First-principles data

Compound, Space group, Case, Theory, Remark, Result
"(111)-oriented CoSi2 with a bare surface ending in the atomic planes Si, Co, Si", -, "surface Co atom (bonded to 7 Si, and to W of the adsorbate; 0.3 Å below the adsorbate-free surface's top heavy atom) beside reacted WCl6 (split into Cl5W (on Co and Si) and Cl (on Si)), at a coverage of 0.91/nm²", r2SCAN ΔSCF on r2SCAN+rVV10 geometries, "its lab check passed, but had no case like this; other products may be lower", ΔBE(Co 2p3/2) vs. the substrate peak 0.34 eV; initial-state part of BE(Co 2p3/2) − BE(substrate Co 2p3/2) 0.53 eV; Co 2p3/2 core-level shift from the substrate line (final-state part only) -0.19 eV
polar orthorhombic (Pca21) Hf0.5Zr0.5O2 with Ba on 3.12% of the cation sites and compensating vacancies on 1.56% of the O sites, -, "(001) film, biaxial strain ε = +2%, one Zr16Hf15BaO63 quasirandom cell, lowest-lying unconstrained +P to −P path found, 32 f.u.", r2SCAN, not checked against measurements; the path passes a structure below both polar states; its saddle is one of uniform reversal, ferroelectric switching energy barrier 15.4 meV per formula unit
"In-Ga-Zn oxide (amorphous, 2:1:3 metal atomic ratio)", -, "In atom (bonded to 5 O; 2.60 Å from the defect) at two interstitial H from a split H2 (charge 0; as one H on metal and a hydroxyl; the metals nearest to either H are Zn at 1.7 Å, Zn at 1.8 Å, Zn at 2.2 Å, In at 2.6 Å and In at 2.8 Å)", r2SCAN, "such values missed their lab check, which had only other elements; a learned potential made the glass; the sign means little, as η is near 1", quadrupole coupling constant C_Q of ¹¹⁵In -195 MHz; quadrupole asymmetry parameter η 0.92
wurtzite Al0.75Sc0.25N with As on 2.08% of the anion sites, -, "stress-free, one quasi-random Al36Sc12N47As cell, uniform polarization reversal through the layered hexagonal structure", PBEsol, the same calculation in r2SCAN+rVV10 missed its lab check; real films switch at far lower fields, "forward intrinsic coercive field (maximum-slope estimate from the switching path) 15.8 MV/cm; theoretical intrinsic coercivity from the steepest slope of the polarization-reversal path, backward 15.2 MV/cm"
cubic Y2O3, "Ia-3, #206", "pair made of a calcium substitutional on yttrium and a nitrogen substitutional on oxygen, charge +3, C1 symmetry, local vibrational mode: the 2nd highest of 3, an asymmetric O-N-O stretch", r2SCAN, "its lab check passed, but had no case like this", harmonic frequency ω 884 cm⁻¹; harmonic LVM frequency (defect nitrogen as ¹⁵N instead of ¹⁴N) 866 cm⁻¹
"tetragonal SrTiO3(001) (SrO termination), clean at the outset, carrying 7.4 adsorbed HCl per nm²", -, 1.21 nm^2 surface supercell, r2SCAN+rVV10, "a rebuilt layer, which a real surface needn't reach; from a provisional projection", "mean ICOHP of the intact back bonds to Sr, Ti before the modification (surface O bonded to 1 H of the added atoms) -2.36 eV; mean ICOHP of the intact back bonds to Sr, Ti after the modification (surface O bonded to 1 H of the added atoms) -1.69 eV"
the reaction HCHO* → HCO* + H* on Mo(110) precovered with 1.8 CH2CHCHCH2 per nm², -, 1.12 nm² cell, optB88-vdW//rev-vdW-DF2, not checked against measurements; the layer has a lower arrangement that the search missed, ΔrE for separately adsorbed species -0.50 eV
GaSb, -, "Sb vacancy, q = +1, without phonon-carrier scattering", PBEsol (partly with r2SCAN force constants) + T-matrix and Boltzmann transport, "the same calculation in r2SCAN missed its lab check on dopants that give free carriers; the defect's scattering is probably a little low; from a small supercell, whose images affect the defect strongly; the host's gap nearly or wholly closes in this functional; a lower structure may have been missed; this charge state may not be the stable one", "lattice thermal conductivity at room temperature for a defect concentration of 1 × 10¹⁷ cm⁻³ 29.4 W/mK; phonon thermal conductivity at room temperature and a defect density of 1 × 10¹⁸ cm⁻³ 26.4 W/mK; κph (T = 300 K, n_def = 1 × 10¹⁹ cm⁻³) 18.1 W/mK; lattice thermal conductivity at room temperature for a defect concentration of 1 × 10²⁰ cm⁻³ 8.13 W/mK; phonon thermal conductivity at room temperature and a defect density of 1 × 10²¹ cm⁻³ 2.64 W/mK"
ordered Ga0.875Al0.125As, "F-43m, #216", "interstitial tungsten, chemically ordered alloy", HSE06, a lower state may be missing; this method missed its lab check on levels, zero-phonon line (ZPL) for hole capture at q = 0 0.91 eV; Franck–Condon relaxation energy on hole trapping by the 0 charge state 0.17 eV; mean phonon energy ħω for hole capture at q = 0 22 meV; lower bound on the Huang–Rhys factor S for hole capture in charge state 0 7.4; classical barrier for nonradiative hole capture in charge state 0 0.85 eV; emission maximum assuming radiative hole capture by a center of charge 0 0.75 eV
grain boundary diffusion of In along the Σ5 (210)[001] symmetric tilt grain boundary in fcc Rh, -, -, RPBE, the same calculation in r2SCAN missed its lab check, segregation energy referenced to the solute's lowest-energy site in bulk Rh (negative values favor segregation) -0.75 eV
the gas-phase protolysis MoO2Br2 + CH3C(O)OH → MoO2(CH3C(O)O)Br + HBr, -, -, PW6B95-D3(BJ)//ωB97X-D3(BJ), the same calculation in ωB97M-V missed its lab check on activation energies, "Δ‡H at 298 K (singlet PES, referenced to separated reactants) 31.7 kJ/mol"
lone H ad-atom on Zr(0001), -, -, transition-state theory on r2SCAN+rVV10 with PBEsol's prefactor, this method missed its lab check on barriers; the slab's magnetism may be an artefact, jump rate per path along the easiest diffusion direction at 25 °C 1.4e+08 s⁻¹; jump rate per path along the easiest diffusion direction at 100 °C 1.5e+09 s⁻¹; jump rate per path along the easiest diffusion direction at 250 °C 2.2e+10 s⁻¹; jump rate per path along the easiest diffusion direction at 400 °C 1e+11 s⁻¹
Si, -, "pair made of substitutional aluminum and substitutional selenium, lowest formation energy configuration for each q", HSE06, -, "lowest eigenvalue of the elastic dipole tensor in charge state 0 (positive for lattice expansion) 1.8 eV; P2 (q = 0), elastic dipole tensor eigenvalue with P1 ≤ P2 ≤ P3 (positive for expansion) 6.9 eV; maximum eigenvalue of the elastic dipole tensor Pij for q = 0 (positive = expansive) 6.9 eV"
Si3Ge (P-4m2) with Tl on 3.12% of the Ge sites (3.8×10²⁰ cm⁻³), -, "ordered alloy, periodic array of neutral dopants, at the undoped r2SCAN lattice, no spin-orbit coupling", r2SCAN, not checked against measurements, calculated undoped host band gap 0.553 eV
adsorbate-free Si0.5Ge0.5(001)-(2×1) with its in-plane lattice constrained to that of Si (−2.0%), -, "reaction Sn (adatom) + Si (top layer) → Sn (top layer) + Si (adatom) (an adatom's exchange into the top layer), periodic surface cell, 2.36 nm²", r2SCAN+rVV10, one random arrangement of the alloy, difference in zero-point energy between products and reactants (products minus reactants) -0.01 eV
amorphous oxide of Ga and Zn in the atomic ratio 2:1, -, "O atom (of a hydroxyl; neighbours Zn at 1.89 Å (which has 4 O), Zn at 1.89 Å (4 O); H at 0.992 Å; 0.99 Å from the defect) at interstitial H (charge +1; as a hydroxyl; nearest metals Zn at 2.3 Å, Ga at 2.4 Å, Zn at 2.5 Å, Ga at 2.7 Å and Ga at 3.2 Å), convolved with a 1 eV broadening function, energies calibrated on the observed peak of ZnO", r2SCAN with a full core hole, not checked against measurements; a learned potential made the glass; includes a lasting rearrangement of the glass, peak absorption cross section at the oxygen K edge (1st peak out of 3) 1.30 Mb; X-ray absorption cross-section σ at the 2nd of 3 O K-edge peaks 0.86 Mb; photoabsorption cross-section σ at the 3rd of 3 O K-edge peaks 0.51 Mb
ordered Hf0.5Zr0.5O2, "Pc, #7", "pair made of a lanthanum substitutional on hafnium and a scandium substitutional on hafnium, polar orthorhombic phase, Hf and Zr in alternate (001) planes, charge -1, spin 1/2, about C1 symmetry, nucleus: Sc with 7 O at 2.06 to 2.31 Å, part of the defect, 2.1 Å from the atom with the most spin", PBEsol on HSE06 geometries, transition-metal guests' couplings missed their lab check; this charge is never the stable one, a_iso(⁴⁵Sc) -11.9 MHz; anisotropic hyperfine constant b of ⁴⁵Sc (A∥ = a + 2b) 1.07 MHz
Pd2Si, "P-62m, #189", "vacancy-assisted platinum migration, on the Pd sublattice, in a pair with one Pd vacancy", r2SCAN, -, Bader charge on Pt at the saddle point -0.73 e; μ(Pt) at the transition state 0 μ_B; transition-state relaxation volume -2.1 Å³; shortest Pt-Si interatomic distance at the saddle point 2.51 Å; shortest Pt-Pd interatomic distance at the saddle point 2.84 Å
ZrSiO4, I41/amd, "vacancy of O next to a vacancy of O, charge -1, spin 1/2, about C2 symmetry, nucleus: O with 1 Si at 1.62 Å and 2 Zr at 2.13 to 2.26 Å, 3.96 Å from the atom with the most spin, mean of 2 alike", PBEsol on HSE06 geometries, this charge is never the stable one, Fermi contact hyperfine coupling a_iso of ¹⁷O -9.29 MHz; ¹⁷O anisotropic hfi parameter (A∥ − a)/2 -1.36 MHz; net unpaired spin inside the atomic Voronoi polyhedron 0.022 electrons
otherwise hydrogen-terminated diamond(111), -, "reaction H(g) + SiH3* → SiH2* + H2(g) (abstraction by a radical) at a surface C atom, neighbouring C atom carrying H, lateral cell area 0.88 nm²", ωB97M-V//r2SCAN+rVV10, not checked against measurements, "E_ads of the unreacted molecule (negative = bound) 0.08 eV; E(separated products) − E(separated reactants) -0.60 eV; energy of reaction from isolated reactants to adsorbed products, before any product desorbs -0.65 eV; ΔE_des of the gaseous product 0.05 eV"
non-crystalline Sc2O3, -, "one Ar atom, at one cell's bottleneck, in a ring of 4 Sc and 4 O atoms, centred 1.15 Å from the nearest atom of the undisturbed glass, closest contact Ar to O 2.44 Å", r2SCAN on r2SCAN+rVV10 geometries, not checked against measurements; a learned potential made the glass; bonds of the glass change; a lower path may be missing, "permeation barrier (highest point on the lowest-barrier path through the glass, relative to the free gas) 4.64 eV; activation energy for diffusion, from the most stable site to the top of the easiest path through the glass 3.19 eV"
TaAs, I41md, "free-standing 1.62 nm diameter [110] nanowire, 58 atoms per repeat, as Ta29As29", r2SCAN, -, proportion of bulk bonds up to 3.13 Å long missing from the unrelaxed as-cut structure 14 %; ratio of undercoordinated to total atoms Nuc/N_tot for the ideal bulk truncation 45 %
HfB2, P6/mmm, Si on B's site, optB86b-vdW on r2SCAN geometries, not checked against measurements; may not be converged with the cell's size, solution energy of Si relative to bulk Si and bulk B 2.74 eV
"Ge(100)-(2×1), with one H on each dimer atom, after replacing 0.8 H per nm² by F", -, 1.28 nm² cell, HSE06//r2SCAN+rVV10, r2SCAN+rVV10 missed its lab check on level shifts, "highest occupied state of the slab's upper half relative to the vacuum level -5.40 eV; lowest empty level of the top half of the slab, measured from vacuum -3.64 eV"